Q: What does RPBE give for F diffusion along the Σ13 (431)[-111] symmetric tilt grain boundary in bcc W (remark: the same calculation in r2SCAN missed its lab check)?
A: The energy penalty for substitutional occupancy by F relative to its most stable state there is 0.50 eV and the excess energy of F on an interstitial site over the most favorable F configuration there is 0.00 eV.

Q: What does PBEsol give for F diffusion along the coincidence interface of Rh(111) with N-terminated TiN(111) (matched at 16:13 surface cells, rotated by 13.9°, TiN strained by -0.4% and -0.4%) (remark: the same calculation in r2SCAN missed its lab check; an idealized interface)?
A: The energy penalty for substitutional occupancy by F relative to its most stable state there is 0.00 eV and the energy difference between the substitutional F–vacancy pair on Rh sites and the most stable state of F there is 0.28 eV.

Task: estimate the RPBE result for F diffusion along the Si-terminated 3C-SiC(111)/Rh(111) coincidence interface (matched at 4:3 surface cells, rotated by 30°, SiC strained by 0.7% and 0.7%) (remark: the same calculation in r2SCAN missed its lab check; an idealized interface).
Answer: energy penalty for substitutional occupancy by F relative to its most stable state there 0.00 eV, energy difference between the substitutional F–vacancy pair on Rh sites and the most stable state of F there 0.22 eV and excess energy of F on an interstitial site over the most favorable F configuration there 1.33 eV